rev-vdW-DF2//r2SCAN+rVV10 predicts that F-covered Au(100) at a coverage of 5.9 F atoms/nm², starting from the clean surface (1.34 nm² supercell) (remark: r2SCAN+rVV10 missed its lab check on level shifts) has a work function of 7.18 eV and a change in work function from the unmodified surface of 1.87 eV.
RPBE//r2SCAN+rVV10 gives Br-covered Rh(111) at a coverage of 8.0 Br atoms/nm², starting from the clean surface (0.75 nm² supercell) (remark: r2SCAN+rVV10 missed its lab check on level shifts; r2SCAN+rVV10's magnetism here may be an artefact) a work function of 4.99 eV and a change in work function from the unmodified surface of 0.00 eV.
r²SCAN gives a freestanding (100) thin film (t = 0.8 nm) of CuAl2 in I4/mcm, #140 (8-layer slab, Al-terminated on both sides, outermost Al–Al interlayer spacing 1.09 Å before relaxation, ordered O adlayer on the top surface at 3.5 atoms/nm²) (remark: this method missed its lab check on elements' work functions; partly reconstructed from the ideal cut) a work function (mean of the top and bottom faces) of 4.26 eV.
rev-vdW-DF2//r2SCAN+rVV10 gives S-covered Cu(100) at a coverage of 7.9 S atoms/nm², starting from the clean surface (1.01 nm² supercell) (remark: r2SCAN+rVV10 missed its lab check on level shifts) a work function of 5.81 eV and a change in work function from the unmodified surface of 1.05 eV.